HSE06 predicts that AlGa₅N₆ in Pmm2, No. 25 has a calculated E_gap of 3.31 eV.